[r2SCAN+rVV10] Si(100)-(2×1) with two Cl atoms per dimer, one at each end, C atom (in C2HF3O2; bonded to 3 F and C) of reacted CF3COOH (inserted into a surface Si-Si bond), 0.85 nm⁻² coverage (remark: other products may be lower): shortest bond length C-F = 1.33 Å, longest bond length C-F = 1.35 Å, bond length C-C = 1.53 Å, height above the adsorbate-free surface's top heavy atom = 0.9 Å
[r2SCAN+rVV10] bare monoclinic HfO2(-111), C atom (bonded to 2 F and 2 C; one of 4 alike) of intact adsorbed octafluorocyclobutane, coverage 0.76 per nm²: shortest bond length C-F = 1.33 Å, longest bond length C-F = 1.34 Å, bond length C-C = 1.57 Å, height above the adsorbate-free surface's top heavy atom = 3.5 Å
[r2SCAN+rVV10] Mo(110) surface with a 1/2 ML (2×1) oxygen overlayer in threefold sites, C atom (in C2F3O2; bonded to 3 F and C) of reacted CF3COOH (split into C2F3O2 (on Mo) and H (on Mo)), 0.89 nm⁻² coverage (remark: other products may be lower): shortest bond length C-F = 1.32 Å, longest bond length C-F = 1.34 Å, bond length C-C = 1.54 Å, height above the adsorbate-free surface's top heavy atom = 2.7 Å
[r2SCAN+rVV10] amorphous Si₃N₄ with NH₂ and NH surface densities of 4.3 and 4.3 nm⁻², respectively, C atom (in C5HF6O2, which has no bond to the surface; bonded to 3 F and C; one of 2 alike) of reacted hexafluoroacetylacetone (enol) (split into C5HF6O2 (with no bond to the surface) and H (on N)), 0.86 nm⁻² coverage (remark: one small patch, and a learned potential made the glass; the surface is metastable, as it has a lower form; other products may be lower): shortest bond length C-F = 1.34 Å, longest bond length C-F = 1.36 Å, bond length C-C = 1.55 Å, height above the adsorbate-free surface's top heavy atom = 2.1 Å